Formula, Symmetry, System, Theory, Remark, Result, experiment
Tb₃Cr₃Te₄, "Pm, monoclinic", -, r2SCAN, -, bulk modulus B 50 GPa, -
FeBr₂, "Pnma, orthorhombic", -, r2SCAN+U+rVV10, -, energy gain of the most stable altermagnetic configuration over the lowest non-altermagnetic one 2.2 meV per magnetic atom, -
CoB, "I4₁/amd, tetragonal", -, r2SCAN, -, calculated density 7.55 g/cm3; decomposition energy (negative if stable) 36 meV/atom; cohesive energy 5.71 eV per atom; total density of states (TDOS) at E_F 0.38 per eV per atom, "CoB (Pnma): density 7.25 g/cm³ (single crystal, 291 K, specific gravity)"
CaPbSnGeTe₄, "Pmmm, orthorhombic", -, r2SCAN+rVV10, -, rigidity modulus 29 GPa; Young's modulus (Y) 72 GPa, -
DyFe₃Co₂, "P6/mmm, hexagonal", -, r2SCAN, -, cell volume per atom 14.4 Å³/atom, -
Cd₃IrO₆, "P2₁/c, monoclinic", -, r2SCAN, -, maximum local magnetic moment 1.08 μB; saturation magnetic polarisation J_s 0.00 T; E(lowest non-FM order) − E(FM) -58 meV per magnetic atom, -
Mn₃Si, "Pm3̄n, cubic", (211) surface, r2SCAN, -, work function Φ 4.04 eV, -
BaNiC, "P2₁/m, monoclinic", -, r2SCAN, -, E_f 0.05 eV per atom, -
Hg₂MnF₆, "P1̄, triclinic", -, r2SCAN+U+rVV10, -, calculated density 7.35 g/cm3; decomposition energy (negative if stable) 48 meV/atom, -
C₂NF₃, "R3m, rhombohedral", -, G₀W₀@r2SCAN, -, theoretical E_g^dir (G0W0+SOC) 13.28 eV; theoretical G₀W₀+SOC gap difference E_g(direct) − E_g(fundamental) 0.00 eV, -
Fe₉F₃₁, "P1, triclinic", -, r2SCAN+U, -, maximum local magnetic moment 4.08 μB; saturation magnetic polarisation J_s 0.11 T; E(lowest non-FM order) − E(FM) -142 meV per magnetic atom, -
TiAu₆, "C2/m, monoclinic", -, r2SCAN, -, cell volume per atom 17.2 Å³/atom, -
Mg₅Sn₃Ge₂P₁₀, "Pna2₁, orthorhombic", -, r2SCAN, -, E_f -0.41 eV per atom, -
Na₃Co₄Sn₁₃, "Pm3̄n, cubic", "(211) surface, no spin", r2SCAN, -, surface energy γ 0.74 J m⁻², -
Ba₂SrGe₂, "P2₁/c, monoclinic", -, r2SCAN, the magnetic order is undecided, maximum local magnetic moment 0.09 μB; saturation magnetic polarisation J_s 0.01 T; modulus of the electron spin polarization P(E_F) 2 %, -
VMnSb, "P4/nmm, tetragonal", -, r2SCAN+rVV10, -, E_f -0.19 eV per atom, -